First-principles data

MS0 gives BaMgO<sub>2</sub> (010) (Pnma) (t<sub>film</sub> = 8.7 Å) an EA of 1.2 eV.